Calculated properties

Compound; Space group; Functional; Remark; Mixing energy relative to ZnInF5 and HgInF5 in the C2/c structure [meV per atom]
ordered Zn0.5Hg0.5InF5; P-1, triclinic; r2SCAN+rVV10; doubtful: it includes the strain energy of another functional's geometry; 38.15